DFT results

monoclinic HfO2 (P21/c), Sc on Hf's site next to W on Hf's site, charge 0, spin 1/2, about C1 symmetry, nucleus: O with 1 W at 1.98 Å, 1 Hf at 2.06 Å and 1 Sc at 2.09 Å, 1.98 Å from the atom with the most spin
functional: PBEsol on HSE06 geometries
a_iso(¹⁷O): 1.20 MHz
axial component of the ¹⁷O hyperfine tensor, (A∥ − A_iso)/2: -4.18 MHz
¹⁷O quadrupolar coupling constant CQ: -2.39 MHz
site spin magnetisation (Voronoi-cell integration): 0.033 electrons

monoclinic zirconium oxide (No. 14), (Si_Zr + V_O) complex, charge +1, spin 1/2, on the O site with 3 Zr at a mean 2.09 Å, about C1 symmetry, nucleus: O with 1 Si at 1.70 Å and 3 Zr at 2.22 to 2.64 Å, 3.85 Å from the atom with the most spin
functional: DD-PBE0 on HSE06 geometries
remark: this charge is never the stable one
a_iso(¹⁷O): -10.3 MHz
axial component of the ¹⁷O hyperfine tensor, (A∥ − A_iso)/2: -3.48 MHz
¹⁷O quadrupolar coupling constant CQ: -3.75 MHz
site spin magnetisation (Voronoi-cell integration): 0.061 electrons

corundum (aluminium oxide), (Ca_Al + Ca_Al) complex, charge -1, spin 1/2, about C1 symmetry, nucleus: O with 3 Al at 1.85 to 1.96 Å and 1 Ca at 2.40 Å, 2.2 Å from the atom with the most spin
functional: HSE06
a_iso(¹⁷O): -60.4 MHz
axial component of the ¹⁷O hyperfine tensor, (A∥ − A_iso)/2: -70.2 MHz
¹⁷O quadrupolar coupling constant CQ: -6.60 MHz
asymmetry parameter of the electric-field-gradient (EFG) tensor: 0.35
site spin magnetisation (Voronoi-cell integration): 0.425 electrons
integrated s spin density inside the atomic PAW sphere: 0.010 electrons